{"formula": "acetone adsorbed on amorphous SiO2 with 4.1 OH per nm²", "case": "coverage 0.69 per nm², reacted: its O on 1 Si, 1 of its C on 1 O, inserted into a surface bond, and in the surface 1 Si-O bond opened", "xc": "ωB97M-V//r²SCAN+rVV10", "remark": "the same calculation in r2SCAN+rVV10 missed its lab check; one small patch, and a learned potential made the glass; the surface is metastable, as it has a lower form; other products may be lower", "E_ads for reactive adsorption from the gas phase (negative if exothermic) [eV]": -1.32}
{"formula": "GeCl4 on a (2×2)-O overlayer at hcp hollows on Ru(0001), θ_O = 1/4 ML", "case": "coverage 0.99 per nm², reacted: split into GeCl2 (on O and Ru) and 2 × Cl (on Ru), 2 Ge-Cl bonds opened", "xc": "r²SCAN+rVV10", "remark": "not checked against measurements; other products may be lower", "E_ads for reactive adsorption from the gas phase (negative if exothermic) [eV]": -3.42}
{"formula": "N2O adsorbed on bare Ta(110)", "case": "coverage 0.81 per nm², reacted: split into N2 (on Ta) and O (on Ta), 1 N-O bond opened", "xc": "vdW-DF2", "remark": "the same calculation in r2SCAN+rVV10 missed its lab check; other products may be lower", "E_ads for reactive adsorption from the gas phase (negative if exothermic) [eV]": -7.06}
{"formula": "InMe3 adsorbed on amorphous Al2O3 with 7.2 OH per nm²", "case": "coverage 0.90 per nm², reacted: split into InC2H6 (on O) and CH3 (on Al), 1 In-C bond opened", "xc": "RPBE-D3//r²SCAN+rVV10", "remark": "not checked against measurements; one small patch, and a learned potential made the glass; the surface is metastable, as it has a lower form; other products may be lower", "E_ads for reactive adsorption from the gas phase (negative if exothermic) [eV]": -1.02}
{"formula": "HfBr4 adsorbed on bare RuO2(110)", "case": "coverage 0.85 per nm², reacted: split into HfBr3 (on O and Ru) and Br (on Ru), 1 Br-Hf bond opened", "xc": "r²SCAN+rVV10", "remark": "this method missed its lab check; the slab's magnetism is unchecked; the slab's magnetism is probably much exaggerated; other products may be lower", "E_ads for reactive adsorption from the gas phase (negative if exothermic) [eV]": -4.67}
{"formula": "MeSO3H adsorbed on β-Si3N4(0001) with 6.0 NH2 and 6.0 NH per nm²", "case": "coverage 0.67 per nm², reacted: split into CH3SO3 (unbound) and H (on N), 1 O-H bond opened", "xc": "r²SCAN+rVV10", "remark": "not checked against measurements; other products may be lower", "E_ads for reactive adsorption from the gas phase (negative if exothermic) [eV]": -1.60}
{"formula": "HBr on clean Ge(100)-p(2×2) with buckled dimers", "case": "coverage 0.78 per nm², reacted: split into Br (on Ge) and H (on Ge), 1 Br-H bond opened", "xc": "rev-vdW-DF2//r²SCAN+rVV10", "remark": "the same calculation in r2SCAN+rVV10 missed its lab check", "E_ads for reactive adsorption from the gas phase (negative if exothermic) [eV]": -1.78}
{"formula": "HCOOH on a Si(100)-(2×1) slab whose dimers each hold one NH2 and one H, with all NH2 on the same side of the row", "case": "coverage 0.85 per nm², reacted: 1 of its O on 1 Si, its C on 1 Si, inserted into a surface bond, and in the surface 1 Si-Si bond opened", "xc": "rev-vdW-DF2//r²SCAN+rVV10", "remark": "not checked against measurements; other products may be lower", "E_ads for reactive adsorption from the gas phase (negative if exothermic) [eV]": -0.84}
{"formula": "GaN(0001) with OH on three of every four top Ga atoms and H2O on the fourth, with adsorbed BCl3", "case": "coverage 0.95 per nm², reacted: split into BOHCl2 (with OH from the surface, unbound) and Cl (on Ga), 1 B-Cl bond opened", "xc": "r²SCAN+rVV10", "remark": "not checked against measurements; the slab has an unscreened polarization field; the surface is metastable, as it has a lower form; other products may be lower", "E_ads for reactive adsorption from the gas phase (negative if exothermic) [eV]": -1.91}
{"formula": "CH2 adsorbed on amorphous HfO2 with 6.7 OH per nm²", "case": "coverage 0.84 per nm², reacted: CH3 (with H from the surface, on O)", "xc": "rev-vdW-DF2//r²SCAN+rVV10", "remark": "not checked against measurements; one small patch, and a learned potential made the glass; other products may be lower", "E_ads for reactive adsorption from the gas phase (negative if exothermic) [eV]": -4.09}
{"formula": "Ti(OiPr)4 adsorbed on Mo(110), with half a layer of O in threefold hollows (2×1)", "case": "coverage 0.55 per nm², reacted: split into TiC9H21O3 (on Mo and O) and C3H7O (on Mo), 1 Ti-O bond opened", "xc": "rev-vdW-DF2", "remark": "not checked against measurements; other products may be lower", "E_ads for reactive adsorption from the gas phase (negative if exothermic) [eV]": -3.27}
{"formula": "GeH4 on the bare RuAl(110) surface", "case": "coverage 1.00 per nm², reacted: split into GeH2 (on Ru) and 2 × H (on Ru), 2 Ge-H bonds opened", "xc": "RPBE", "remark": "the same calculation in r2SCAN+rVV10 missed its lab check", "E_ads for reactive adsorption from the gas phase (negative if exothermic) [eV]": -2.29}
{"formula": "Si2H6 on clean Si0.5Ge0.5(100)-p(2×2) with buckled dimers", "case": "coverage 0.82 per nm², reacted: split into SiH3 (on Si) and SiH3 (on Ge), 1 Si-Si bond opened", "xc": "RPBE-D3//r²SCAN+rVV10", "remark": "the same calculation in r2SCAN+rVV10 missed its lab check; one random arrangement of the alloy; other products may be lower", "E_ads for reactive adsorption from the gas phase (negative if exothermic) [eV]": -1.77}
{"formula": "SiMe3Cl adsorbed on bare wurtzite ZnO(10-10)", "case": "coverage 0.75 per nm², reacted: split into SiC3H9 (on O) and Cl (on Zn), 1 Si-Cl bond opened", "xc": "HSE06-D3//r²SCAN+rVV10", "remark": "not checked against measurements; other products may be lower", "E_ads for reactive adsorption from the gas phase (negative if exothermic) [eV]": -2.39}
{"formula": "Sn(NMe2)4 adsorbed on bare cubic TaN(100), distorted", "case": "coverage 0.65 per nm², reacted: split into SnC6H18N3 (on Ta) and C2H6N (on Ta), 1 Sn-N bond opened", "xc": "r²SCAN+rVV10", "remark": "this method missed its lab check; the thin slab distorts; the surface is metastable, as it has a lower form; other products may be lower", "E_ads for reactive adsorption from the gas phase (negative if exothermic) [eV]": -6.21}
{"formula": "SiH3(NMe2) adsorbed on W(110), with half a layer of O in threefold hollows (2×1)", "case": "coverage 0.88 per nm², reacted: split into SiC2H8N (on O) and H (on W), 1 Si-H bond opened", "xc": "r²SCAN+rVV10", "remark": "not checked against measurements; other products may be lower", "E_ads for reactive adsorption from the gas phase (negative if exothermic) [eV]": -1.88}
{"formula": "HCOOH on the bare TiN(100) surface", "case": "coverage 0.86 per nm², reacted: split into CHO2 (on Ti) and H (on N), 1 O-H bond opened", "xc": "rev-vdW-DF2", "remark": "the same calculation in r2SCAN+rVV10 missed its lab check; other products may be lower", "E_ads for reactive adsorption from the gas phase (negative if exothermic) [eV]": -1.59}
{"formula": "HfCl4 on the bare Y2O3(111) surface, bixbyite structure", "case": "coverage 0.52 per nm², reacted: split into HfCl3 (on O and Y) and Cl (on Y), 1 Hf-Cl bond opened", "xc": "ωB97M-V//r²SCAN+rVV10", "remark": "not checked against measurements; other products may be lower", "E_ads for reactive adsorption from the gas phase (negative if exothermic) [eV]": -5.67}
{"formula": "SiH2Cl2 on bare CoSi2(111) terminated by a Si-Co-Si trilayer", "case": "coverage 0.91 per nm², reacted: split into SiH2Cl (on Co and Si) and Cl (on Co and Si), 1 Si-Cl bond opened", "xc": "r²SCAN+rVV10", "remark": "not checked against measurements; other products may be lower", "E_ads for reactive adsorption from the gas phase (negative if exothermic) [eV]": -1.48}